Calculated properties

## La₂NiIrSi₂ (space group Imm2)
r2SCAN+rVV10 results
average volume per atom: 21 Å3/atom

## HfZrNi (space group Fmmm)
DFT-r2SCAN results
average volume per atom: 18 Å3/atom

## KAcS₂ (space group Fd-3m)
r2SCAN+rVV10 results
average volume per atom: 31 Å3/atom

## Li₄S (space group I4₁/amd)
r2SCAN+rVV10 results
average volume per atom: 18 Å3/atom

## Pb3As2 (space group R-3m)
r2SCAN+rVV10 results
average volume per atom: 29 Å3/atom

## LuZn₂Ga₂ (space group I4/mmm), NM calculation
DFT-r2SCAN results
average volume per atom: 17 Å3/atom

## Sc2ZrAl2C3O2 (space group R3m)
DFT-r2SCAN results
average volume per atom: 12 Å3/atom

## BaNi₂Ge₂ (space group I4/mmm)
DFT-r2SCAN results
average volume per atom: 20 Å3/atom